Calculated properties

Crystal, Case, Functional, Remark, Thermochemical threshold energy at 0 K [eV]
dissociative electron attachment to gas-phase BrCN yielding CN⁻ + Br, parent molecule: cyanogen bromide, B2GP-PLYP-D3(BJ)//ωB97X-D3(BJ), not checked against measurements, -0.11
gas-phase dissociative electron attachment e⁻ + GeH2Et2 → GeH2Et + C2H5⁻, -, B2GP-PLYP-D3(BJ)//ωB97X-D3(BJ), not checked against measurements, 3.51
gas-phase reaction e + MoBr(CO)3 → CO⁺ + MoBr(CO)2 + 2e, -, PBE0-D3(BJ)//ωB97X-D3(BJ), not checked against measurements; a ground state's spin is unsure, 15.98
the gas-phase dissociative ionization e⁻ + TiCp2 → TiCp + Cp⁺ + 2 e⁻, -, ωB97M-V//ωB97X-D3(BJ), not checked against measurements; a ground state's spin is unsure, 13.19
gas-phase dissociative ionization e⁻ + SnMeBr2 → SnBr2 + CH3⁺ + 2 e⁻, -, r2SCAN-D4//ωB97X-D3(BJ), not checked against measurements, 11.10
the gas-phase dissociative electron attachment e⁻ + ZnI → Zn + I⁻, -, CCSD(T)//ωB97X-D3(BJ), not checked against measurements, -1.92
the gas-phase ion-pair formation e⁻ + WH2Cl → WH2⁺ (rearranged) + Cl⁻ + e⁻, -, CCSD(T)//ωB97X-D3(BJ), not checked against measurements, 9.09
the gas-phase dissociative ionization e⁻ + GaMe(iBu) → Ga(iBu)⁺ + CH3 + 2 e⁻, -, CCSD(T)//ωB97X-D3(BJ), not checked against measurements, 8.73